With ωB97M-V//ωB97X-D3(BJ), we obtain for the gas-phase reaction e + CHBrI2 → CBrI2 + H⁺ + 2e a thermodynamic threshold (T = 0 K) of 17.37 eV.
With ωB97M-V//ωB97X-D3(BJ), we obtain for the gas-phase reaction e + SnH3F → SnH3 + F⁺ + 2e (remark: not checked against measurements) a thermodynamic threshold (T = 0 K) of 22.43 eV.
With PBE0-D3(BJ)//ωB97X-D3(BJ), we obtain for the gas-phase dissociative electron attachment e⁻ + Mo(EtCp)(CO) → Mo(CO)⁻ + EtCp (remark: not checked against measurements; a ground state's spin is unsure) a thermodynamic threshold (T = 0 K) of 3.24 eV.
With r²SCAN-D4//ωB97X-D3(BJ), we obtain for the gas-phase dissociative electron attachment e⁻ + SeH(vinyl) → Se(vinyl) + H⁻ (remark: not checked against measurements) a thermodynamic threshold (T = 0 K) of 2.34 eV.